Simulation summary

brookite TiO2 (space group Pbca) was studied in DFT-PBE, where its unit-cell parameter a equals 5.176 Å, its unit-cell edge length b equals 9.265 Å, its cell parameter along the c axis equals 5.507 Å, its crystal density equals 4.017 g/cm³, its average nearest-neighbour interatomic distance equals 1.888 Å and its shortest O–neighbor distance in the first coordination shell equals 1.867 Å. Measurements on it find a = 9.19 Å (oP24, on the paper's own axes) and a density of 4.11 g/cm³ (brookite).
TaCr5N6 (space group P-6m2) (-1.5% biaxial strain in the (0001) plane) was studied in DFT-PBE, where its unit-cell parameter a equals 2.705 Å, its cell parameter along the c axis equals 15.94 Å, its crystal density equals 8.630 g/cm³, its average nearest-neighbour interatomic distance equals 2.035 Å, its shortest Ta–neighbor distance in the first coordination shell equals 2.182 Å and its longest Ta bond length in the first coordination shell equals 2.182 Å.